Simulation summary

AgPI3 [P-1]
functional: r2SCAN+rVV10
avg. Bader charge (Ag): 0.32 e
avg. Bader charge (P): 0.23 e
avg. Bader charge (I): -0.18 e

V$_3$Ru$_3$Rh$_2$ [Pmmm, orthorhombic]
functional: DFT-r2SCAN
average interband ε₂ between 800 and 2500 nm: 60

YAgSiS$_4$ [P2$_1$/m, monoclinic]
functional: DFT-r2SCAN
mean Bader atomic volume of silver: 21.3 Å3
mean Bader atomic volume of yttrium: 14.9 Å3
mean Bader atomic volume of silicon: 5.4 Å3
mean Bader atomic volume of sulfur: 29.2 Å3

Y$_4$SiSb$_2$ [I-42d, tetragonal]
functional: r2SCAN+rVV10
V/N: 27 Å³/atom

Tb$_2$AuAl$_6$Si$_4$ [R-3m, rhombohedral]
functional: DFT-r2SCAN
lightness (L*): 75
CIELAB a*: 2
b* coordinate in CIELAB colour space: 2
chroma in the CIE L*a*b* colour space: 3

La$_2$MgAu$_4$Sn [P-3m1, trigonal]
functional: DFT-r2SCAN
remark: metallic, and in good metals electrons carry most of the heat
B/G: 4.22
longitudinal speed of sound: 3.18 km s⁻¹
shear sound velocity: 1.35 km s⁻¹
average sound velocity: 1.53 km s⁻¹
Θ$_D$: 158 K
glass limit of κ$_{lat}$: 0.40 W/m·K

BaScAs [P4/nmm, tetragonal]
functional: r2SCAN+rVV10
magnetic polarization J: 0.099 T
spin polarization of the density of states at the Fermi level: 16 %

CaLa$_2$AlN [P4/mmm, tetragonal]
functional: r2SCAN+rVV10
EFG V$_{zz}$ (N): 1.85 ×10²¹ V/m²
asymmetry parameter of the electric field gradient at N: 0.00
magnitude of the N quadrupole coupling constant: 0.916 MHz
highest nuclear quadrupole resonance frequency of nitrogen: 0.687 MHz

NaPuWO4(SeO4) [I-4]
functional: r2SCAN shifted to the HSE06 gap
RI at 589 nm (polarization ⊥ c): 1.92
refractive index n$_c$ at 589 nm: 1.93

K$_3$TlU$_2$Se$_6$ [C2/m, monoclinic]
functional: r2SCAN+rVV10
effective mass of holes in the b direction: 1.5 m0
effective hole mass along a direction tilted 18° from the normal to the a–b plane: 33 m0

LaGaSe3 [C2/m]
functional: DFT-HSE06
calculated smallest direct gap: 1.98 eV
calculated band gap including spin-orbit coupling: 1.89 eV

C10H11N3O5 [P-1]
functional: r2SCAN+rVV10
avg. Bader charge (C): 0.41 e
avg. Bader charge (H): 0.27 e
avg. Bader charge (O): -0.95 e
avg. Bader charge (N): -0.77 e

Al4SiC4 [P63mc]
functional: r2SCAN shifted to the HSE06 gap
RI at 589 nm (polarization ⊥ c): 2.64
refractive index n$_c$ at 589 nm: 2.84

LaPd$_4$P$_2$ [P4$_2$/mnm, tetragonal]
functional: DFT-r2SCAN
Pd–P nearest-neighbor distance: 2.45 angstrom
La–P nearest-neighbor distance: 3.10 angstrom

ordered CuIn$_{0.5}$Al$_{0.5}$S$_2$ [I-42m, tetragonal]
functional: DFT-r2SCAN
electron effective mass in the ab plane: 0.21 m0
electron effective mass along [001]: 0.26 m0

Ti4Rh2Zn3 [C2/m]
functional: DFT-r2SCAN
Ti 3d contribution to N(E$_F$) in states per eV per Ti atom: 0.86
Rh 4d contribution to N(E$_F$) in states per eV per Rh atom: 0.33
Zn 3d contribution to N(E$_F$) in states per eV per Zn atom: 0.014

CeEuPt$_2$Ge$_4$ [Amm2, orthorhombic]
functional: DFT-r2SCAN
Ge 4p contribution to N(E$_F$) in states per eV per Ge atom: 0.28

GdH8Mg2Mn [P-3m1, trigonal]
functional: DFT-HSE06
calculated bandgap: 1.8 eV

Pb$_3$MnCl$_8$ [C222, orthorhombic]
functional: r2SCAN+U+rVV10
spin splitting between the valence band edges: 0.09 eV
conduction band edge splitting ΔE$_c$ between spin channels: 0.00 eV

C$_{22}$H$_{36}$MnN$_6$O$_{12}$ [P-1, triclinic]
functional: r2SCAN+rVV10
H–O nearest-neighbor distance: 0.97 angstrom
N–H nearest-neighbor distance: 1.05 angstrom
H–C nearest-neighbor distance: 1.09 angstrom
C–O nearest-neighbor distance: 1.24 angstrom
N–C nearest-neighbor distance: 1.33 angstrom
N–Mn nearest-neighbor distance: 2.17 angstrom

Co2Ge3Se3 [R-3]
functional: r2SCAN shifted to the HSE06 gap
RI at 589 nm (polarization ⊥ c): 5.06
refractive index n$_c$ at 589 nm: 5.09

KLiAgF$_6$ [C2, monoclinic]
functional: DFT-r2SCAN
V/N: 16 Å³/atom

ordered Ti$_2$Sn$_{0.5}$Ge$_{0.5}$C [P-6m2, hexagonal]
functional: DFT-r2SCAN
calculated band gap including spin-orbit coupling: 0.00 eV

La3Mg2Ag3 [P63/mcm]
functional: DFT-r2SCAN
real part of the dielectric function at 633 nm: -11
imaginary part of the dielectric constant at a wavelength of 633 nm: 16

BiPdTeO6 [P-31c]
functional: DFT-r2SCAN
splitting between the top valence band and the next same-spin band: 1.17 eV

ZnAl2 [I4/mmm]
functional: DFT-r2SCAN
occupation n_3d per Zn atom: 9.9
zinc 3d band centre (filled states only, Fermi level at zero): -7.94 eV
occupation n_3p per Al atom: 2.4
aluminum 3p band centre (filled states only, Fermi level at zero): -4.50 eV

HfZr$_6$In [P4/mmm, tetragonal]
functional: DFT-r2SCAN
Hf–Zr nearest-neighbor distance: 3.16 angstrom
Zr–In nearest-neighbor distance: 3.16 angstrom
nearest-neighbour Zr–Zr distance: 3.16 angstrom

TiMo [Amm2, orthorhombic]
functional: DFT-r2SCAN
bulk resistivity times mean free path along the axis where the product is largest: 13.3 ×10⁻¹⁶ Ω m²

Nb$_3$CoAl$_3$Ge$_2$ [P-62m, hexagonal]
functional: DFT-r2SCAN
g(E$_F$): 0.28 per eV per atom

Li2PrCoH8 [P-3m1]
functional: DFT-r2SCAN
m$_h$ (∥ ab): 0.23 m0
hole eff. mass (c direction): 3.9 m0

CrCoIr$_2$ [Amm2, orthorhombic]
functional: DFT-r2SCAN
bulk resistivity times mean free path along the axis where the product is largest: 11.2 ×10⁻¹⁶ Ω m²
spin polarisation of the current: -42 %

Pd$_5$Pt$_6$Ag [Immm, orthorhombic]
functional: DFT-r2SCAN
occupation n_4d per Pd atom: 9.2
palladium 4d band centre (filled states only, Fermi level at zero): -2.71 eV
occupation n_5d per Pt atom: 9.0
platinum 5d band centre (filled states only, Fermi level at zero): -3.02 eV
occupation n_4d per Ag atom: 9.8
silver 4d band centre (filled states only, Fermi level at zero): -4.34 eV